Simulation summary

r²SCAN gives antifluorite K2O (Fm-3m) an electron band mass of 0.40 m_0.